Task: estimate the r2SCAN molecular dynamics result for the recoil ejection of Cu from the surface of clean Cu(110) (kick 50° from the outward normal at a random open azimuth to the Cu atom, which has 7 Cu-Cu bonds to the surface and is outermost, 0.72 nm² cell at 0 K, one trajectory after a recoil of 10.89 eV) (remark: may be off, as the trajectory didn't conserve energy well).
Answer: restoring force on Cu at 134.02 fs 0.56 eV/Å and restoring force on Cu at 173.85 fs 0.28 eV/Å